Simulation summary

At the PBEsol, from the optical spectrum level, K$_{2}$HfTe$_{2}$Cl in P$\bar{3}$m1 (wavelength: 555, thickness: 200) shows a Drude plasma frequency of 2.69 eV.
According to r2SCAN, from the optical spectrum, Mg$_{2}$TiH$_{6}$ in P$\bar{3}$m1 has a Drude plasma frequency of 2.36 eV.
According to r2SCAN+rVV10, from the optical spectrum, SbAs$_{2}$Se$_{6}$ in C2/c has a Drude plasma frequency of 2.35 eV.
According to r2SCAN+rVV10, from the optical spectrum, Zr$_{6}$BeAl$_{3}$C$_{8}$ in Pm has a Drude plasma frequency of 3.86 eV.
At the r2SCAN, from the optical spectrum level, LiHf$_{3}$N$_{4}$ in I4/mmm shows a Drude plasma frequency of 4.98 eV.
At the PBEsol, from the optical spectrum level, Mg$_{14}$Ti$_{7}$O$_{12}$N$_{9}$ in P$\bar{3}$m1 (wavelength: 555, thickness: 200) shows a Drude plasma frequency of 2.79 eV.
At the r2SCAN, from the optical spectrum level, In$_{5}$GaSn in Pbcm shows a Drude plasma frequency of 5.69 eV.
According to r2SCAN, from the optical spectrum, MgTiON in P4/mmm has a Drude plasma frequency of 4.82 eV.